Calculated properties

At the r2SCAN level, the ZnAl2SiN4 (101) surface in I-42m, No. 121 shows a surface energy of 2.97 J/m². At the r2SCAN level, the Hf2TiW3 (11-22) surface in P6_3/mmc, No. 194 shows a surface energy of 2.65 J/m².